First-principles data

| Formula | System | Method | Remark | Result |
|---|---|---|---|---|
| the reaction CCHC(CC)CHCHCC* → CCHCCHCHCC* + C2* on Ru(0001) precovered with 7.9 O per nm² | 1.02 nm² cell | harmonic transition-state theory on rev-vdW-DF2 | this method missed its lab check on clean surfaces' barriers; the layer rearranges into a higher form than its reference, and a lower one may exist | log10 k$_{f}$(200 °C) in s⁻¹ -2.9; log10 k$_{f}$(300 °C) in s⁻¹ 0.0; log10 k$_{f}$(400 °C) in s⁻¹ 1.9; log10 of the site-normalized backward rate constant in s⁻¹ at unit coverages, 300 °C 5.9 |
| the reaction ZnF* + H* → Zn* + HF* on Mo(110) | - | harmonic transition-state theory on RPBE//rev-vdW-DF2 | probably too high; only an estimate, as no saddle converged | common logarithm of the rate constant of the forward reaction in s⁻¹ per site, at 200 °C and unit coverages 0.6; common logarithm of the rate constant of the forward reaction in s⁻¹ per site, at 300 °C and unit coverages 3.1; common logarithm of the rate constant of the forward reaction in s⁻¹ per site, at 400 °C and unit coverages 4.9; log10 of the site-normalized backward rate constant in s⁻¹ at unit coverages, 300 °C 13.1 |
| step from cyclo[CH(O)CHCHCHCHCH]* and O* (initial state) to cyclo[CCHCH(O)CHCHCH]* and OH* (final state) on the Ir(211) facet | - | harmonic transition-state theory on r²SCAN+rVV10//rev-vdW-DF2 | the same calculation in rev-vdW-DF2 missed its lab check on barriers | common logarithm of the rate constant of the forward reaction in s⁻¹ per site, at 200 °C and unit coverages -2.3; common logarithm of the rate constant of the forward reaction in s⁻¹ per site, at 300 °C and unit coverages 0.3; common logarithm of the rate constant of the forward reaction in s⁻¹ per site, at 400 °C and unit coverages 2.2; log10 of the site-normalized backward rate constant in s⁻¹ at unit coverages, 300 °C 4.7 |
| splitting of surface-bound AlH(Me-amd) into AlH and Me-amd adsorbates on the (111) face of rhodium | Me-amd: N,N'-dimethylacetamidinate | harmonic transition-state theory on optB88-vdW//rev-vdW-DF2 | the same calculation in rev-vdW-DF2 missed its lab check on barriers; DFT didn't follow the whole path | log10 k$_{f}$(200 °C) in s⁻¹ 2.7; log10 k$_{f}$(300 °C) in s⁻¹ 4.1; log10 k$_{f}$(400 °C) in s⁻¹ 5.1; log10 of the site-normalized backward rate constant in s⁻¹ at unit coverages, 300 °C 11.6 |